Simulation summary

Calculations on a (110)-oriented surface of tetragonal WIr2Ga (P4/mmm) (6.0 Å thick film) with HSEsol+SOC (remark: doubtful: it includes the strain energy of another functional's geometry) yield a surface energy of 3.1 J m⁻².